{"compound": "fcc Mg", "method": "LDA", "density of states within about 0.2 eV of the Fermi level [states/eV per atom]": 0.454, "energy relative to the R-3m structure [meV/atom]": 13.27, "shear modulus (Hill average) [GPa]": 18.46, "Young's modulus (Hill average) [GPa]": 48.25, "Poisson's ratio (Hill average)": 0.307, "longitudinal speed of sound in a polycrystal [km/s]": 5.960, "experimental value": "Mg (P63/mmc): shear modulus 17 GPa (298 K, annealed), Poisson's ratio 0.291, longitudinal speed of sound 5.7 km/s (298 K); Mg (hexagonal, P63/mmc): Young's modulus 45 GPa"}
{"compound": "monoclinic Al2 Ge1 O7 Si1", "space_group": "Cm", "method": "PBE", "volume [Å³ per atom]": 10.8}
{"compound": "6H-SiC", "method": "GFN1-xTB (tight binding)", "energy relative to the P3m1 structure [meV/atom]": -2.83}
{"compound": "rhombohedral Ni3 Pt1", "space_group": "R-3m", "method": "PBEsol", "energy of formation [eV per atom]": 0.04}